Simulation summary

At the r²SCAN level, Cr4Co3IrC2 in Cm, monoclinic (remark: doubtful) shows a density of states within about 0.4 eV of the Fermi level of 0.904 states/eV per atom, a spin polarisation near the Fermi level of -19.23 % and a largest spin moment on one atom of 1.869 μB.

At the HSE12s level, MnCu2Al Heusler alloy in Fm-3m, cubic shows a density of states within about 0.4 eV of the Fermi level of 0.257 states/eV per atom, a spin polarisation near the Fermi level of -19.57 % and a largest spin moment on one atom of 4.494 μB. When it is measured, the ordered moment is 4 μB (Heusler, for Mn).

At the HSE06 level, a neutral N interstitial in Ta3TiC2Sn2 in P3m1, trigonal (32-atom cell) shows a density of states within about 0.4 eV of the Fermi level of 0.372 states/eV per atom.

According to rVV10, a neutral Pt vacancy (next to 3 S and 3 Se) in SnPt2SSe5 in P3m1 (36-atom cell) has a density of states within about 0.4 eV of the Fermi level of 0.395 states/eV per atom.

At the r²SCAN+rVV10 level, TiNb2Mo3 in P4/mmm, tetragonal shows a density of states within about 0.4 eV of the Fermi level of 1.014 states/eV per atom.

According to WC, Sn2Si9C in P3m1, trigonal has a density of states within about 0.4 eV of the Fermi level of 0.166 states/eV per atom.

At the vdW-DF-cx level, IrGaAl4 in I41/amd, tetragonal shows a density of states within about 0.4 eV of the Fermi level of 0.331 states/eV per atom.

According to MS-B86bl, MoSi2 in Pnma, orthorhombic has a density of states within about 0.4 eV of the Fermi level of 0.102 states/eV per atom.

At the r²SCAN+D3(BJ)+SOC level, a neutral native Sn interstitial in SrMgAlSn2 in I-4m2, tetragonal (45-atom cell) shows a density of states within about 0.4 eV of the Fermi level of 0.321 states/eV per atom.

According to r²SCAN, VCoNi2 in P4/mmm, tetragonal (remark: doubtful: the average over energy may be far from the value at the Fermi level itself, and can even change the other way) has a density of states within about 0.4 eV of the Fermi level of 0.983 states/eV per atom.

At the LDA level, a two-dimensional crystal of AgBrCl shows a density of states within about 0.4 eV of the Fermi level of 0.790 states/eV per atom.

According to PBEsol, a neutral Cu vacancy in CaAuCu4 in F-43m, cubic (24-atom cell) has a density of states within about 0.4 eV of the Fermi level of 0.381 states/eV per atom.

According to HSE06, a substitutional Cl impurity at the O site (site 3 of 3) in Ru2O5 in C2/c, monoclinic (1 in 20) has a density of states within about 0.4 eV of the Fermi level of 0.306 states/eV per atom.

According to PBEsol, a neutral Ta vacancy in TaSiC2 in R3m, rhombohedral (28-atom cell) (remark: doubtful: the average over energy may be far from the value at the Fermi level itself, and can even change the other way) has a density of states within about 0.4 eV of the Fermi level of 0.257 states/eV per atom.

According to N12, BaPtIrGe2 in I-4m2 has a density of states within about 0.4 eV of the Fermi level of 0.465 states/eV per atom.

At the optB88-vdW level, Ti2NiAl3 in P63/mmc, hexagonal shows a density of states within about 0.4 eV of the Fermi level of 0.906 states/eV per atom, a spin polarisation near the Fermi level of -8.61 % and a largest spin moment on one atom of 0.515 μB.

At the r²SCAN level, a substitutional Ru impurity at the Fe site in Ti2FeIr in P4/mmm, tetragonal (1 in 8) shows a density of states within about 0.4 eV of the Fermi level of 0.591 states/eV per atom, a spin polarisation near the Fermi level of 29.31 %, a net spin moment of the cell of 5.492 μB and a largest spin moment on one atom of 1.891 μB.

According to PBEsol, Cd substituting for Mo in Mo in Im-3m (1 in 32) (remark: doubtful) has a density of states within about 0.4 eV of the Fermi level of 0.622 states/eV per atom.

According to PBEsol, a substitutional Pd impurity at the Ni site in infinite-layer LaNiO2 (1 in 8) has a density of states within about 0.4 eV of the Fermi level of 0.228 states/eV per atom, a net spin moment of the cell of 0.100 μB and a largest spin moment on one atom of 0.664 μB.

According to r²SCAN+rVV10, a neutral N vacancy in beta-Mn-type Mo3Co2N (24-atom cell) has a density of states within about 0.4 eV of the Fermi level of 0.863 states/eV per atom, a spin polarisation near the Fermi level of -33.46 %, a net spin moment of the cell of 11.79 μB and a largest spin moment on one atom of 1.747 μB.

At the PBEsol level, Sc substituting for Zr in ZrPt2Se4Te2 in P3m1 (1 in 4) shows a density of states within about 0.4 eV of the Fermi level of 0.234 states/eV per atom.

According to optB88-vdW, a substitutional Pd impurity at the Si site (next to 4 Hf and 4 Si) in HfSi2 in C2/c, monoclinic (1 in 20) has a density of states within about 0.4 eV of the Fermi level of 0.258 states/eV per atom.

According to r²SCAN+rVV10, Cd substituting for Ga (4-fold site) in Sc3RuCoGa4 in P3 (1 in 12) has a density of states within about 0.4 eV of the Fermi level of 0.534 states/eV per atom.

According to PBEsol, a substitutional S impurity at the P site (site 1 of 3) in W2P3 in C2/m, monoclinic (1 in 18) has a density of states within about 0.4 eV of the Fermi level of 0.363 states/eV per atom.